With r²SCAN, we obtain for tetragonal Ta4GeP (space group No. 124) a real part of the dielectric constant at a wavelength of 633 nm of 5.4 and a dielectric loss factor ε″ at 633 nm wavelength of 23.

With r²SCAN, we obtain for Ta6CoAs2 (space group P-62m) a NN Ta–Co separation of 2.45 Å and a NN Ta–As separation of 2.69 Å.

With r²SCAN, we obtain for tetragonal V3P2 (space group No. 83) a vanadium 3d density of states at the Fermi energy per eV per vanadium atom of 0.64 and a phosphorus 3p density of states at the Fermi energy per eV per phosphorus atom of 0.057.

With r²SCAN+rVV10, we obtain for C8H3NOS2 (space group P21/c) a m_e* of 5.40 m0.

With r²SCAN, we obtain for monoclinic Gd5Tc2O12 (space group No. 12) an energy above the convex hull of 0.0 meV/atom, a cohesion energy of 6.60 eV atom⁻¹ and a density of 7.58 g/cm3.

Calculations on orthorhombic RbPdUS3 (space group No. 63) with r²SCAN+rVV10 yield an atomic volume of 24 Å^3/atom.

With r²SCAN+rVV10, we obtain for tetragonal Cs2CaCdP2 (space group No. 115) an average Bader charge of Cs of 0.70 e, an average Bader charge of Ca of 1.38 e, an average Bader charge of Cd of 0.35 e and an average Bader charge of P of -1.56 e.

Calculations on orthorhombic Y11Co4Al9 (space group No. 65) with r²SCAN yield a bulk resistivity times mean free path along the axis where the product is largest of 103 ×10⁻¹⁶ Ω m².